Calculations on the surface reaction H₂O₂(ads) → 2 OH(ads) on Rh(111) with CH₃C preadsorbed at a coverage of 6.0 nm⁻² (1.01 nm² cell) with optB88-vdW//rev-vdW-DF2 (remark: the same calculation in rev-vdW-DF2 missed its lab check on clean surfaces' barriers; any barrier to entering the layer is left out) yield an energy of the transition state relative to the gas-phase reactant of -0.64 eV. Calculations on the reaction Mo(CH2CHCH2)Cp(CO)2* → Mo(CH2CHCH2)(CO)2* + (Cp)* on Mo(110) precovered with 1.7 CH2CHCH2 per nm² (1.75 nm² cell) with RPBE//rev-vdW-DF2 (remark: a lower path may have been missed; only an estimate, as no saddle converged; DFT didn't follow the whole path) yield an energy of the transition state relative to the gas-phase reactant of 0.97 eV. Calculations on the reaction Ru(C6H6)(chd)* → Ru(chd)* + C6H6* on Ru(0001) precovered with 7.5 O per nm² (1.59 nm² cell, chd: 1,3-cyclohexadiene) with r2SCAN+rVV10//rev-vdW-DF2 (remark: the same calculation in rev-vdW-DF2 missed its lab check on clean surfaces' barriers; any barrier to entering the layer is left out; DFT didn't follow the whole path; the saddle is mainly another motion than the bond's breaking) yield an energy of the transition state relative to the gas-phase reactant of -0.52 eV. With rev-vdW-DF2, we obtain for O₂* → 2 O* on CH₂CHCH₂-precovered Ir(111) (1.9 CH₂CHCH₂/nm²) (1.03 nm² cell) (remark: this method missed its lab check on clean surfaces' barriers; any barrier to entering the layer is left out) an energy of the transition state relative to the gas-phase reactant of -1.66 eV. With RPBE//rev-vdW-DF2, we obtain for Nb(CH₃)₃Cl₂* → Nb(CH₂)(CH₃)₂Cl₂* + H* on the Si-terminated NbSi₂(10-12) surface (remark: the barrier may be too low, as DFT didn't follow the whole path) an energy of the transition state relative to the gas-phase reactant of 0.92 eV. Calculations on the reaction SiH4* → SiH3* + H* on Si-terminated tetragonal MoSi2(112) precovered with 4.0 N(CH3)2 per nm² (1.24 nm² cell) with RPBE//rev-vdW-DF2 (remark: the saddle has no imaginary mode on a rigid slab) yield an energy of the transition state relative to the gas-phase reactant of 1.69 eV and an energy of the transition state less that on the clean surface, both relative to the gas of 0.99 eV. With optB88-vdW//rev-vdW-DF2, we obtain for the reaction Cu(acac)2* → Cu(CH3C(O)CHC(CH2)O)(acac)* + H* on Al-terminated θ-CuAl2(001) precovered with 1.1 acac per nm² (1.83 nm² cell, acac: acetylacetonate) (remark: the same calculation in rev-vdW-DF2 missed its lab check on clean surfaces' barriers) an energy of the transition state relative to the gas-phase reactant of -4.37 eV. With r2SCAN+rVV10//rev-vdW-DF2, we obtain for the reaction SiHCl3* → SiCl3* + H* on Si-terminated C54-TiSi2(111) (remark: the same calculation in rev-vdW-DF2 missed its lab check; an earlier saddle may be higher; only an estimate, as no saddle converged; the top lies below the separated reactants or products) an energy of the transition state relative to the gas-phase reactant of -0.39 eV. With rev-vdW-DF2, we obtain for the reaction Al(CH2CHCH2)(N(CH3)2)2* → Al(CH2CHCH2)(N(CH3)2)* + N(CH3)2* on Al/Co-terminated CoAl(110) (remark: this method missed its lab check) an energy of the transition state relative to the gas-phase reactant of -2.83 eV. With RPBE//rev-vdW-DF2, we obtain for the reaction C2H6* → 2 CH3* on Si-terminated IrSi(011) (axes b < a < c) an energy of the transition state relative to the gas-phase reactant of 2.26 eV. With optB88-vdW//rev-vdW-DF2, we obtain for the splitting of Co(CH₂CHCH₂)(CO)₃* into Co(CO)₃* and CH₂CHCH₂* on the CoSi₂(111) surface with silicon as the outermost layer (remark: the same calculation in rev-vdW-DF2 missed its lab check; DFT didn't follow the whole path) an energy of the transition state relative to the gas-phase reactant of 0.17 eV. With optB88-vdW//rev-vdW-DF2, we obtain for the reaction SiI3N(CH3)2* → SiI2N(CH3)2* + I* on Si-terminated Mo3Si(110) (remark: the same calculation in rev-vdW-DF2 missed its lab check; DFT didn't follow the whole path) an energy of the transition state relative to the gas-phase reactant of -1.19 eV. Calculations on Cl loss from SiCl₃N(C(CH₃)(NCH(CH₃)₂))(CH(CH₃)₂)* to give SiCl₂N(C(CH₃)(NCH(CH₃)₂))(CH(CH₃)₂)* + Cl* on CoSi(100) (Co/Si-terminated) with RPBE//rev-vdW-DF2 yield an energy of the transition state relative to the gas-phase reactant of 1.74 eV.